Calculated properties

When orthorhombic HfGeSi<sub>2</sub>O<sub>8</sub> (space group Immm, orthorhombic) is calculated with DFT-r2SCAN, the formation enthalpy is -2.75 eV atom⁻¹.
When Cd3S2Se (space group P31m) is calculated with PET-OMat-S (machine-learned potential), the formation enthalpy is -0.64 eV atom⁻¹.
When tetragonal Pb<sub>2</sub>HfZrO<sub>6</sub> (space group P4/mmm, tetragonal) is calculated with DFT-PBE, the formation enthalpy is -2.45 eV atom⁻¹.
When orthorhombic VNiAg (space group Imm2, orthorhombic) is calculated with DFT-PBEsol, the formation enthalpy is 0.14 eV atom⁻¹.
We ran DFT-PBEsol on monoclinic Y<sub>4</sub>In<sub>4</sub>AlGaN<sub>10</sub> (space group Pm, monoclinic) and found that its formation enthalpy is -0.73 eV atom⁻¹.
When trigonal PdPtSe<sub>2</sub> (space group P-3m1, trigonal) is calculated with SevenNet-0 (machine-learned potential), the formation enthalpy is -0.24 eV atom⁻¹.
When rhombohedral ordered Sn<sub>0.5</sub>Si<sub>0.5</sub>O<sub>2</sub> (space group R-3m, rhombohedral) is calculated with DFT-PBE, the formation enthalpy is -1.84 eV atom⁻¹.
When Ge2BiSb3S8 (space group Cm) is calculated with SevenNet-0 (machine-learned potential) (remark: doubtful: it includes the strain energy of another functional's geometry), the formation enthalpy is -0.09 eV atom⁻¹.
When hexagonal AgY<sub>3</sub>S<sub>3</sub>TeSe (space group P-6, hexagonal) is calculated with DFT-PBE (remark: doubtful: it includes the strain energy of another functional's geometry), the formation enthalpy is -1.23 eV atom⁻¹.
We ran RPBE on monoclinic In<sub>2</sub>GaAlO<sub>6</sub> (space group Cm, monoclinic) (remark: doubtful: it includes the strain energy of another functional's geometry) and found that its formation enthalpy is -1.74 eV atom⁻¹.
We ran PET-OMAD-S (machine-learned potential) on rhombohedral Al<sub>2</sub>PCl (space group R-3m, rhombohedral) and found that its formation enthalpy is -0.35 eV atom⁻¹.
We ran optB88-vdW on orthorhombic HfTaSi (space group Ima2, orthorhombic) (remark: doubtful: it includes the strain energy of another functional's geometry) and found that its formation enthalpy is -0.56 eV atom⁻¹.
When Ir4GeSi3 (space group Pm) is calculated with PET-OMat-S (machine-learned potential), the formation enthalpy is -0.59 eV atom⁻¹.
We ran PET-MAD-S 1.6 (machine-learned potential) on Ge5C7 (space group Cm) and found that its formation enthalpy is 0.90 eV atom⁻¹.
When Sb4S3Te3 (space group Immm) is calculated with DFT (LDA), the formation enthalpy is 0.00 eV atom⁻¹.
When rhombohedral YSc<sub>2</sub>Ga<sub>2</sub>N<sub>5</sub> (space group R3m, rhombohedral) is calculated with DFT-r2SCAN, the formation enthalpy is -1.29 eV atom⁻¹.
When Hg3Zn3SeTe5 (space group P3m1) is calculated with revPBE, the formation enthalpy is -0.35 eV atom⁻¹.
When monoclinic ordered Ba<sub>0.5</sub>Ca<sub>0.5</sub>Sb<sub>2</sub> (space group Pm, monoclinic) is calculated with DFT-r2SCAN (remark: doubtful: it includes the strain energy of another functional's geometry), the formation enthalpy is -0.79 eV atom⁻¹.
When Pd4InGa (space group P-6m2) is calculated with DFT-PBE (remark: doubtful: it includes the strain energy of another functional's geometry), the formation enthalpy is -0.45 eV atom⁻¹.
We ran rev-vdW-DF2 on monoclinic NbMo<sub>3</sub>S<sub>7</sub>Se (space group Pm, monoclinic) and found that its formation enthalpy is -1.03 eV atom⁻¹.
We ran DFT-r2SCAN on cubic PbSrHf<sub>2</sub>O<sub>6</sub> (space group Fm-3m, cubic) and found that its formation enthalpy is -3.28 eV atom⁻¹.
When TiSnSi2O8 (space group P3) (P3 order with 50% unlike pairs) is calculated with DFT-r2SCAN (remark: doubtful: it includes the strain energy of another functional's geometry), the formation enthalpy is -2.66 eV atom⁻¹.
We ran optB88-vdW on trigonal ordered Sc<sub>0.5</sub>Al<sub>0.5</sub>N (space group P3m1, trigonal) and found that its formation enthalpy is -1.93 eV atom⁻¹.
We ran PET-OMat-S (machine-learned potential) on orthorhombic Sr<sub>2</sub>Mn<sub>2</sub>SiGe (space group Pmm2, orthorhombic) and found that its formation enthalpy is -0.13 eV atom⁻¹.